| Compound | System | Functional | Remark | Fermi level above the amorphous InGaZnO4 VBM at which charge states +2 and 0 have equal formation energy [eV] |
|---|---|---|---|---|
| interstitial O near the interface of amorphous SiO2 on amorphous InGaZnO4 | 3.7 Å into the amorphous InGaZnO4 from interface 1, bonded to 1 O at charge +2, bonded to 2 Ga + 1 In at charge -2 | r²SCAN | one site in one model; one charge is only metastable; the glass itself may hold the carrier; includes a wider rearrangement of the stack; the defect moves or rebonds away from this site; not converged with the cell's size; its depth differs with its charge; the same calculation in HSE06 missed its lab check | -0.10 |